DFT results

Task: estimate the ωB97M-V//ωB97X-D3(BJ) result for the gas-phase dissociative ionization e⁻ + Al(C5Me5)Me2 → Al(C5Me5)Me⁺ + CH3 + 2 e⁻ (remark: not checked against measurements).
Answer: thermodynamic threshold energy at 0 K 7.88 eV

Task: estimate the r²SCAN-D4//ωB97X-D3(BJ) result for the gas-phase dissociative electron attachment e⁻ + TeH(CF3) → TeH⁻ + CF3 (remark: not checked against measurements).
Answer: thermodynamic threshold energy at 0 K 0.03 eV